BaSrMg4BiAs3 (C2/m), wavelength: 580, thickness: 500, diameter: 5, bias: 0, gap: HSE06, bands: semilocal by HSE06, with r²SCAN's spin-orbit correction -> calculated photodiode band gap 1.01 eV
NaNi2AlO6 (C2/m) by r²SCAN -> formation energy -1.73 eV/atom
Li8Cr3Si6F6 (I4/mmm, no. 139) by r²SCAN -> density 3.43 g/cm3, energy relative to the most stable decomposition products 72 meV atom⁻¹, cohesive energy 4.16 eV/atom, density of states at the Fermi level 0.11 per eV per atom
Li3B5O8(OH)2 (P4_12_12, no. 92) by HSE -> calculated smallest direct gap 7.94 eV
Ra2CuO3 (Cmcm) by r²SCAN+U -> formation energy -2.01 eV/atom
BeIrSbSe2 (Pca2_1, no. 29), wavelength: 430, thickness: 500, diameter: 20, bias: 1.2, gap: HSE06, bands: semilocal by a photodiode's simulation (drift-diffusion, with HSE06's gap and AMSET on r²SCAN's bands) -> photodiode cut-off frequency 28.07 GHz, quantum efficiency η at λ = 430 nm 100 %, η × f_3dB 28.07 GHz, saturation photocurrent per unit area 5537.4 A/cm²
LiMgO (P-3m1, no. 164) by r²SCAN -> shear modulus μ 22 GPa, Young's modulus E 58 GPa
Zn4GaSbTe4 (R3m, no. 160) by an independent-particle absorption spectrum (r²SCAN, shifted to HSE06+D3's gap) -> calculated energy of the absorption threshold above the fundamental gap 0.03 eV
BeAlF5 (C2/c, no. 15) by HSE -> calculated bandgap energy 10.67 eV
Ni2Ga (Pnma, no. 62) by r²SCAN -> average volume per atom 11.4 Å^3/atom
SnW2O6 (P42/mnm) by r²SCAN+U -> average volume per atom 11.9 Å^3/atom
LaNiC2 (Amm2) by r²SCAN -> bulk elastic modulus 141 GPa